Calculated properties

Sn2Pt2S4Te3Se, isolated sheet, +1.5% uniaxial strain along the shortest lattice vector
functional: HSEsol
remark: doubtful: the step to a band edge, which was taken from another method's bands, may not hold here
WF: 5.00 eV

V2S3Se, isolated sheet, biaxial strain ε_∥ = +2%
functional: PBEsol
remark: doubtful
WF: 5.73 eV

TaVNb2S8, isolated sheet, biaxial strain ε_∥ = +2.4%
functional: PBEsol
WF: 5.50 eV

SnMoS4, isolated sheet, biaxial strain ε_∥ = +2%
functional: PBE
WF: 6.05 eV

ReMoS4, isolated sheet, uniaxial strain of +0.8% in the sheet plane, transverse to the shortest primitive vector
functional: r2SCAN
WF: 4.63 eV

SnMoSe4, sheet, +2.4% uniaxial strain in its plane, at right angles to a shortest lattice vector, other dimensions held
functional: RPBE
WF: 5.24 eV

BiTaS2Se2, isolated sheet
functional: LDA
WF: 5.85 eV

ReSSe, isolated sheet
functional: PBE
remark: doubtful
WF: 4.25 eV

TaS2, isolated sheet, biaxial strain ε_∥ = +2.4%
functional: PBE
WF: 6.10 eV

VS2, isolated sheet
functional: PBEsol
WF: 5.99 eV

Re2S3Se, sheet
functional: r2SCAN
remark: doubtful
WF: 4.40 eV

TiMoSe3Te, isolated sheet
functional: PBEsol
remark: doubtful
WF: 5.57 eV